{"compound": "Cl-covered Si(001)-2×1", "system": "reaction SiH3(g) + Cl* → SiH3Cl(g) (abstraction by a radical) at a surface Si atom, 2.36 nm² cell", "method": "rev-vdW-DF2//r2SCAN+rVV10", "remark": "r2SCAN+rVV10 missed its lab check on barriers; a barrierless path may exist", "ΔE‡ (from the adsorbed state) [eV]": 0.03, "ETS − E(separated reactants) [eV]": -0.12, "reverse barrier from the adsorbed products [eV]": 0.64, "maximum uphill energy along the full pathway through desorption, from any state to any later one [eV]": 0.26}
{"compound": "amorphous SiO2 surface with 4.1 OH nm⁻²", "system": "etch step (*O)3Si(OH) + HF(g) + NH3(g) → (*O)2SiF(OH) + *OH + NH3(g) (HF breaking the Si-O back bond, with NH3 as the proton's relay), at a site where one Si atom starts bonded to O at 1.60, O at 1.63, O at 1.64, O at 1.64 Å, 1.45 nm² cell", "method": "RPBE//r2SCAN+rVV10", "remark": "r2SCAN+rVV10 missed its lab check on barriers; a higher saddle may lie on the way; one patch of a glass that a learned potential made; one site of one small amorphous model; the saddle covers only a later part of the step; the surface is metastable, as it has a lower form", "barrier height measured from the adsorbed state [eV]": 0.99, "ETS − E_separated reactants [eV]": -0.21}
{"compound": "Cl-terminated Si(001)-(2×1)", "system": "reaction SiH4(g) + Cl* → SiH3* + HCl(g) (exchange with a surface group; the two bonds swap partners) at a surface Ge atom next to Si, 2.36 nm² cell", "method": "RPBE//r2SCAN+rVV10", "remark": "not checked against measurements; a higher saddle may lie on the way; other bonds change too; the saddle covers only a later part of the step", "ΔE‡ (from the adsorbed state) [eV]": 2.25, "ETS − E(separated reactants) [eV]": 2.33, "reverse barrier from the adsorbed products [eV]": 1.10}